DFT results

Formula, Symmetry, System, Method, Remark, Result
adsorbed CHCHC on Al/Sc-terminated Al3Sc(111), -, -, RPBE//rev-vdW-DF2, the same calculation in rev-vdW-DF2 missed its lab check, "formation energy (reference species: CH4(g), H2(g)) 4.57 eV"
gaseous AlH3(OH2)⁺, -, "doublet, cation of: aquatrihydridoaluminium", ωB97X-D3(BJ), -, max. bond angle H-Al-O 108 degrees
pristine Ru(0001) slab, -, "band of the Ru-C stretch of CH2 bonded to C and three Ru (mixed with the skeletal bend at Ru bonded to C and 9 Ru; one mode per cell) at the reacting site before the step Et* + H* → C2H6 (earlier: C2H6 dissociates at a bond to H), 1.0 nm² surface cell", r²SCAN+rVV10, such values missed their lab check in r2SCAN+rVV10, vibrational frequency in the harmonic approximation 374 cm-1; harmonic frequency ω of the deuterated analog (D for H) 351 cm-1
Rh, Fm-3m, "freestanding 2.28 nm (100) film, 12-layer slab", PBEsol on rescaled r²SCAN geometries, this method missed its lab check on elements' work functions, work function 5.21 eV
the gas-phase dissociative ionization e⁻ + ScCl2Br → ScCl2 + Br⁺ + 2 e⁻, -, -, CCSD(T)//ωB97X-D3(BJ), not checked against measurements, thermochemical threshold at 0 K 16.45 eV
Mo, Im-3m, "unsupported nanowire of diameter 0.6 nm with its axis along [111], made, 5-atom repeat unit", RPBE on rescaled r²SCAN geometries, not checked against measurements, E − E_bulk per atom at 0 K 1.819 eV atom⁻¹; effective surface energy γ_eff at 0 K (excess energy per nominal area) 2.77 J/m^2
the gas-phase dissociative ionization e⁻ + Cu(acac)(SMe2) → Cu(acac)⁺ + Me2S + 2 e⁻, -, acac: acetylacetonato, PBE0-D3(BJ)//ωB97X-D3(BJ), not checked against measurements; the double hybrid and the other functionals disagree, thermochemical threshold at 0 K 8.84 eV
w-Al0.870La0.130N with a 180° domain wall on (10-10), -, "inversion domain boundary of zigzag IDB* type, one randomly generated alloy arrangement with 216 sites", r²SCAN+rVV10, -, a-axis length of the single-domain crystal 3.215 Å; lattice parameter c of a single domain 5.148 Å
dimerized Si0.5Ge0.5(100)-(2×1) with all dimer atoms singly capped by hydrogen, -, "etch step (*Si)SiF3 + HF(g) + H2O(g) → *SiH + H2O(g) + SiF4(g) (HF breaking the last Si-Si back bond, with H2O as the proton's relay; once the site has reacted with 2 HF), Si site with initial bond lengths Si–F 1.58, 1.59, 1.59 Å and Si–Si 2.33 Å, 2.33 Å bond cleaved, 1.22 nm² cell", r²SCAN+rVV10, may include the relief of strain in an etched pit; one random arrangement of the alloy, "change in perpendicular dipole moment per cell from the starting surface to the end of the step (positive towards the vacuum, any evolved gas removed) 0.20 e Å"
the reaction Ti(N(CH3)2)4* → Ti(CH3NCH2)(N(CH3)2)3* + H* on Si-terminated C54-TiSi2(111) precovered with 8.8 Si per nm², -, 1.82 nm² cell, harmonic transition-state theory on RPBE//rev-vdW-DF2, "the barrier may be far too high, as the path may not begin at the reactant's lowest pose; the search may have missed a lower arrangement of the layer; may be too fast, as any rise to the separated fragments isn't counted", common logarithm of the reaction probability per molecule striking the surface from the gas at 300 °C -16.7
reaction ZrI4* → ZrI3* + I* on Si-terminated ZrSi2(021) (axes c < a < b), -, -, harmonic transition-state theory on rev-vdW-DF2, this method missed its lab check on barriers, lg(k_fwd/s⁻¹) at 200 °C 11.3; lg(k_fwd/s⁻¹) at 300 °C 11.4; lg(k_fwd/s⁻¹) at 400 °C 11.6; base-10 logarithm of the per-site reverse rate constant in s⁻¹ at 300 °C and unit coverages 3.4; common logarithm of the reaction probability per molecule striking the surface from the gas at 300 °C 0.0
amorphous SiO2 surface with an OH density of 4.1 nm⁻², -, "reaction O-[C4H12NSi]* + CoCp2 → O-Co(C5H5)* + [C4H12NSi]C5H5 (CoCp2 = bis(cyclopentadienyl)cobalt) at a full inhibitor layer of bis(dimethylamino)dimethylsilane (bound by SiMe2(NMe2)2 + H* → SiC4H12N* + C2H7N; 2.1 per nm²), 1.45 nm² periodic slab, gas held at 10 Pa", transition-state theory on r²SCAN+rVV10, "not checked against measurements; from a constrained structure, not a true saddle; its electronic state is in doubt; one patch of a glass that a learned potential made; the slab has a lower form; with estimated vibrations", log10 of the frequency factor for reaction of the adsorbed molecule in s⁻¹ at 250 °C 11.5; base-10 logarithm of the unimolecular rate constant from the adsorbed state in s⁻¹ at 250 °C -27.9